formula, case, functional, remark, ΔE_uptake of the ligand [eV]
YF3(010), "reaction Y* + F* + C2H6(g) → Y(C2H5)* + HF(g) at a top Y atom (originally bonded to 8 F), 1.66 nm² cell", HSE06-D3(BJ)//r2SCAN+rVV10, not checked against measurements, 2.77
ScF3(100) slab at its fivefold-coordinated site, "reaction Sc(CH3)* + F* + Al(CH3)3(g) → Sc(CH3)2* + AlF(CH3)2(g) at a top Sc atom (originally bonded to 5 F), 1.62 nm² cell", ωB97M-V//r2SCAN+rVV10, not checked against measurements; a state may be metastable, 1.27
"fluorinated wurtzite ZnO(10-10), with 11.9 F per nm²", "reaction ZnH* + F* + H2(g) → ZnH2* + HF(g) at a top Zn atom (originally bonded to 4 F and 1 O), 1.34 nm² cell", ωB97M-V//r2SCAN+rVV10, "not checked against measurements; a state may be metastable; the surface is metastable, as it has a lower form", 0.67
β-ZrF4(100), "reaction Zr* + CO(g) → Zr(CO)* at a top Zr atom (originally bonded to 6 F), 1.54 nm² cell", HSE06-D3(BJ)//r2SCAN+rVV10, not checked against measurements, -0.41